{"compound": "MgAg2Ga", "space_group": "P4/mmm", "method": "r2SCAN meta-GGA", "Fermi-level DOS projected onto Ag 4d orbitals (per eV per Ag atom)": 0.051, "Fermi-level DOS projected onto Ga 4s orbitals (per eV per Ga atom)": 0.11, "Fermi-level DOS projected onto Ga 4p orbitals (per eV per Ga atom)": 0.54}
{"compound": "La2Ni2Zn", "space_group": "P4/mbm", "method": "r2SCAN meta-GGA", "Fermi-level DOS projected onto La 5d orbitals (per eV per La atom)": 0.78, "Fermi-level DOS projected onto La 4f orbitals (per eV per La atom)": 0.089, "Fermi-level DOS projected onto Ni 3d orbitals (per eV per Ni atom)": 0.31, "Fermi-level DOS projected onto Zn 3d orbitals (per eV per Zn atom)": 0.007}